Formula & Case & Method & Remark & Partial charge of the attacked aluminum from Bader analysis [e] & AIM charge on the departing oxygen atom [e] \\
\hline
LaAlO$_{3}$ glass & reaction Al-O + H2 → Al-H + H-O of one molecule with one Al-O bond, molecule-free reference, representative r(Al–O) = 1.76 Å, attacked Al bonded to 4 O, leaving O to 2 Al and 1 La at 113° and 125° to the bond & r2SCAN+rVV10 & a learned potential made the glass & 2.46 & -1.62 \\